Simulation summary

The reaction MoO2Cl2 → MoO2Cl* + Cl* at a full inhibitor layer of trimethoxy(phenyl)silane (bound by SiPh(OMe)3 → SiC8H11O2* + CH3O*; 1.1 per nm²), less one molecule per cell, on bare TiN(100) surface (1.78 nm² surface unit cell) was studied in rev-vdW-DF2//r2SCAN+rVV10 (remark: not checked against measurements), where its transition-state energy referenced to the reactants at infinite separation equals -3.74 eV, its activation energy E_a referenced to the adsorbed state equals 0.66 eV, its inhibitor-induced shift in transition-state energy (inhibited minus uninhibited surface, each at its best site) equals -0.48 eV and its ΔE_rxn (separated reactants → adsorbed products) equals -4.07 eV.